Simulation summary

Calculations on Mn2Se3 (C2/m, #12) with DFT (r2SCAN) yield an average Bader charge of Mn of 1.19 e and an average Bader charge of Se of -0.80 e.
With r²SCAN+U, we obtain for AgCrPuO6 (P-31c, #163) an average Bader charge of Ag of 1.04 e, an average Bader charge of Cr of 1.96 e, an average Bader charge of Pu of 2.70 e and an average Bader charge of O of -0.95 e.